DFT results

With r2SCAN+U, we obtain for monoclinic SrCuTeO5 (C2/c) a 3d orbital population per Cu atom (occupied states) of 9.2, a Cu 3d-band center vs. VBM (occupied states) of -3.36 eV, a 5s orbital population per Te atom (occupied states) of 0.7, a Te 5s-band center vs. VBM (occupied states) of -9.73 eV, a 5p orbital population per Te atom (occupied states) of 1.2 and a Te 5p-band center vs. VBM (occupied states) of -5.58 eV.
Calculations on monoclinic ZrVSe4 (C2/m) with r2SCAN+rVV10 yield a plasma frequency ωp of 1.84 eV, a r.m.s. Fermi speed of 3.45 ×10⁵ m/s, a figure of merit ρ0λ of 53.5 ×10⁻¹⁶ Ω m², a smallest principal plasma frequency of 1.20 eV, a maximum Drude plasma frequency of 2.14 eV and a ρ0λ along the best axis of 39.6 ×10⁻¹⁶ Ω m².
With DFT-r2SCAN, we obtain for rhombohedral Hf3Fe8Ir (R3m) an E_f of -0.26 eV/atom.
With DFT-r2SCAN, we obtain for CsHg2F8 (Immm) a maximum spin moment within an atomic sphere of 0.15 μB.
With r2SCAN+rVV10, we obtain for monoclinic La4OsRhCl2 (P2/m) an interband imaginary permittivity ε″ at 0.5 eV of 8.9, an interband imaginary permittivity ε″ at 0.75 eV of 18, an interband imaginary permittivity ε″ at 1 eV of 12, an interband imaginary permittivity ε″ at 1.25 eV of 5.9, an interband imaginary permittivity ε″ at 1.5 eV of 5.8 and an interband imaginary permittivity ε″ at 2 eV of 9.6.
Calculations on monoclinic Rb3La2BiSe6 (C2/m) with r2SCAN+rVV10 yield an effective mass of holes in the b direction of 1.6 m₀, a hole effective mass at 3° from the a axis of 1.6 m₀ and a hole eff. mass (3° from ab-plane normal) of 15 m₀.
With DFT-r2SCAN, we obtain for Zn2TiO4 (Fd-3m) an energy separation between the two highest valence bands of 0.00 eV.
Calculations on Cs2SrCrCl6 (I4/mmm) with DFT-HSE06 yield a theoretical lowest direct bandgap of 3.14 eV.
With DFT-r2SCAN, we obtain for Ba4CuAg3 (Pmm2) a ⟨V_Bader⟩(Ba) of 34.2 Å3, a ⟨V_Bader⟩(Cu) of 33.3 Å3 and a ⟨V_Bader⟩(Ag) of 38.0 Å3.
With r2SCAN + SOC, we obtain for Cs2BeCrSe4 (Fddd) a Cr orbital moment for magnetization along the b axis of -0.003 μB and a Cr orbital moment for magnetization along the c axis of -0.005 μB.
Calculations on tetragonal Li3CuAt4 (I-42m) with r2SCAN+rVV10 shifted to the HSE06 gap yield a direct absorption edge (α = 1 μm⁻¹) of 3.22 eV, a theoretical absorption onset energy minus bandgap of 0.03 eV, a direct absorption edge (α = 10 μm⁻¹) of 4.31 eV, a direct absorption coefficient at 589 nm of 0.00 per μm and a photovoltaic efficiency limit of a 0.5 μm film from direct optical transitions of 2.6 %.
Calculations on trigonal Li2Sr3In (P-3m1) with DFT-r2SCAN yield an interband imaginary permittivity ε″ at 0.5 eV of 74, an interband imaginary permittivity ε″ at 0.75 eV of 35, an interband imaginary permittivity ε″ at 1 eV of 16, an interband imaginary permittivity ε″ at 1.25 eV of 11, an interband imaginary permittivity ε″ at 1.5 eV of 8.6 and an interband imaginary permittivity ε″ at 2 eV of 8.4.
With r2SCAN shifted to the HSE06 gap, we obtain for tetragonal Ag2SnF6 (P42/mnm) a direct absorption edge (α = 1 μm⁻¹) of 3.80 eV, a theoretical absorption onset energy minus bandgap of 0.56 eV, a direct absorption edge (α = 10 μm⁻¹) of 5.70 eV, a direct absorption coefficient at 589 nm of 0.00 per μm and a photovoltaic efficiency limit of a 0.5 μm film from direct optical transitions of 0.5 %.
Calculations on tetragonal Zr4NbZn3 (P4/mmm) with DFT-r2SCAN yield an E_f of -0.21 eV/atom.
With r2SCAN+U, we obtain for AcCoAsO6 (C2) a magnetic moment of 0.00 Bohr magnetons per atom.
With r2SCAN+rVV10, we obtain for Hg3(SO4)2(OH)2·H2O (C2/c) a single-crystal elastic constant C11 of 73.5 GPa, a single-crystal elastic constant C12 of 33.8 GPa, a single-crystal elastic constant C13 of 27.2 GPa, a single-crystal elastic constant C22 of 119 GPa, a single-crystal elastic constant C23 of 48.7 GPa and a single-crystal elastic constant C33 of 66.3 GPa.
With r2SCAN+U, we obtain for triclinic Li5Mn3Cr2O10 (P-1) an E_f of -2.23 eV/atom.
With DFT-r2SCAN, we obtain for tetragonal Ca2Pd3Ga4Ge (P-4m2) an absorption cross section per unit volume of a small sphere in water from 400 to 700 nm of 24 μm²/μm³ and an absorption cross section per unit volume of a small sphere in water from 700 to 1350 nm of 4.4 μm²/μm³.
Calculations on tetragonal La2MnPd4Ge3 (P-4m2) with DFT-r2SCAN yield a ⟨V_Bader⟩(La) of 21.8 Å3, a ⟨V_Bader⟩(Mn) of 13.9 Å3, a ⟨V_Bader⟩(Pd) of 20.9 Å3 and a ⟨V_Bader⟩(Ge) of 18.2 Å3.
Calculations on orthorhombic LaPd7Zn5 (Imm2) with DFT-r2SCAN yield a La 5d partial density of states at the Fermi level per eV per La atom of 0.42, a La 4f partial density of states at the Fermi level per eV per La atom of 0.060, a Pd 4d partial density of states at the Fermi level per eV per Pd atom of 0.19 and a Zn 3d partial density of states at the Fermi level per eV per Zn atom of 0.009.
Calculations on Li4CoPdO6 (C2) with r2SCAN+U shifted to the HSE06 gap yield a refractive index in the long-wavelength limit of 2.46, a high-frequency relative permittivity of 6.03, a RI at 589 nm of 2.65, a zero-frequency electronic birefringence Δn(0) of 0.209, a refractive-index anisotropy at 589 nm of 0.265 and an Abbe number Vd of 8.3.
With DFT-r2SCAN, we obtain for WCrMn (Imma) a maximum spin moment within an atomic sphere of 2.05 μB and an energy difference E_non-AM − EAM between the most stable non-altermagnetic and altermagnetic orders of -68 meV per magnetic atom.
With r2SCAN+rVV10, we obtain for RbYCuBr6 (P1) an effective mass of electrons along the crystallographic b axis of 8.6 m₀ and an electron effective mass at 3° from the c axis of 44 m₀.
Calculations on TiGe2O6 (C2/c) with DFT-r2SCAN yield a bulk modulus K of 95 GPa.